Ba2SbZnN in P4/mmm, tetragonal by DFT (r2SCAN) → average volume per atom 29 A^3/atom